1. hydroxyl-terminated monoclinic HfO₂ (1̄11) (terminal OH: 2.3 nm⁻², bridging OH: 2.3 nm⁻², H₂O: 2.3 nm⁻²), surface Hf atom (bonded to 6 O, and to O of the adsorbate; 1.9 Å below the adsorbate-free surface's top heavy atom) beside reacted acetic acid (split into C2H3O2 (on Hf) and H (on O)), coverage 0.76 per nm²: PBEsol ΔSCF on r2SCAN+rVV10 geometries (remark: its lab check passed, but had no case like this; other products may be lower; less sure for a transition metal in a compound) ΔBE(Hf 4f7/2) vs. the substrate peak 0.17 eV